Formula; Space group; Case; Functional; Remark; Result
InN; F-43m; Zr on In's site; HSE; further charges may be stable; "transition level above valence band (+1/0) 0.47 eV; transition level below conduction band (+1/0) 0.00 eV"
kesterite CZGeS; -; Cu_i diffusion, ion charge: 1, path: the easiest; HSE06 on a learned potential's paths; -; migration barrier 0.17 eV